Simulation summary

| compound | space group | case | functional | energy of defect formation with the Fermi level at the gap centre [eV] |
|---|---|---|---|---|
| orthorhombic ordered Mg0.75Hg0.25S | No. 31 | S-on-Hg antisite defect (SHg), in the growth regime where the defect forms most readily | r2SCAN with HSE06 band edges | 2.20 |